ωB97X-D3(BJ) gives the protonolysis reaction GeH(OH)3(g) + H2O(g) → Ge(OH)4(g) + H2(g) a Ge-H distance (reacting bond in the first reactant) of 1.53 Å, a Ge-H Mayer bond order (reacting bond in the first reactant) of 0.94, a Hirshfeld charge on the Ge in the first reactant of 0.57 e, a H-O distance (reacting bond in the second reactant) of 0.96 Å and a H-O Mayer bond order (reacting bond in the second reactant) of 1.00.
ωB97X-D3(BJ) predicts that an intermediate of the gas-phase oxidative addition RhCl(PF3) + GeH4 → RhH(GeH3)Cl(PF3) (triplet, with both the old and the new bonds) has a Ge-H distance (bond that the reaction breaks) of 1.62 Å, a Ge-H Mayer bond order (bond that the reaction breaks) of 0.69, a Rh-Ge distance (bond that the reaction forms) of 2.47 Å, a Rh-Ge Mayer bond order (bond that the reaction forms) of 0.54, a Rh-H distance (bond that the reaction forms) of 1.92 Å and a Rh-H Mayer bond order (bond that the reaction forms) of 0.30.
ωB97X-D3(BJ) gives the protonolysis reaction GeH3F(g) + HF(g) → GeH2F2(g) + H2(g) a Ge-H distance (reacting bond in the first reactant) of 1.53 Å, a Ge-H Mayer bond order (reacting bond in the first reactant) of 0.95, a Hirshfeld charge on the Ge in the first reactant of 0.41 e, a H-F distance (reacting bond in the second reactant) of 0.93 Å and a H-F Mayer bond order (reacting bond in the second reactant) of 0.97.
ωB97X-D3(BJ) predicts that W(CO)5 + GeH4 → WH(GeH3)(CO)5 (gas phase, oxidative addition) (remark: a species has a lower, rearranged form) has a Ge-H distance (broken bond, in the product) of 4.14 Å, a Ge-H Mayer bond order (broken bond, in the product) of 0.02, a W-Ge distance (new bond in the product) of 2.67 Å, a W-Ge Mayer bond order (new bond in the product) of 0.66, a W-H distance (new bond in the product) of 1.76 Å and a W-H Mayer bond order (new bond in the product) of 0.67.